At the HSE06 hybrid DFT level, TlCl (space group No. 225) shows a theoretical minimum direct band gap of 3.328 eV. Experiment gives TlCl (CsCl structure, Pm-3m) a smallest direct gap of 3.41 eV (4.2 K, X6+ to X6-). According to r2SCAN meta-GGA, Pb3S2Te (space group C2/c) has a theoretical minimum direct band gap of 0.847 eV.